{"formula": "SrAl4O7", "sg": "C2/c, monoclinic", "case": "(001) plane strained biaxially by +2%", "xc": "GGA-PBEsol", "static εr": 10.4}
{"formula": "PdPt3Ag", "sg": "C2/c, monoclinic", "xc": "EAM (force field)", "bulk elastic modulus [GPa]": 247}
{"formula": "Fe2Co", "sg": "Cmmm, orthorhombic", "xc": "HISS", "DOS near EF (about ±0.2 eV) [states/eV per atom]": 0.232, "spin polarisation of the electronic states near the Fermi level [%]": -23.76, "largest on-site spin moment [μ_B]": 3.313}
{"formula": "Ga3AsSb2", "sg": "Imm2, orthorhombic", "case": "fixed In3AsSb2 cell", "xc": "r²SCAN", "mean nearest-neighbor separation [Å]": 2.703, "average Ga-site bond length (4 nearest neighbors) [Å]": 2.776}
{"formula": "Zr4InSiN2", "sg": "P-6m2", "xc": "vdW-DF3-opt2", "volume [A^3/atom]": 16.4}
{"formula": "TiGaB", "sg": "P-6m2, hexagonal", "case": "(0001) plane strained biaxially by +0.5%", "xc": "GGA-PBEsol", "lattice strain perpendicular to the (0001) planes [%]": -0.320}
{"formula": "BaS2", "sg": "Immm, orthorhombic", "case": "+3.6% (010) biaxial strain, out-of-plane dimension fixed", "xc": "HSE06", "wavenumber of the lowest-lying optical phonon at the Brillouin zone centre (negative if imaginary) [1/cm]": 87.73}
{"formula": "Hg5S4Se", "sg": "Cm", "xc": "Stillinger-Weber (force field)", "arithmetic mean of the Voigt and Reuss shear moduli [GPa]": 22.99, "Young's modulus (Voigt–Reuss–Hill average) [GPa]": 61.67, "ν_VRH": 0.341, "speed of sound (longitudinal, polycrystalline) [km/s]": 3.493, "polycrystalline transverse sound velocity [km/s]": 1.714, "elastic Debye temperature θD [K]": 194.2}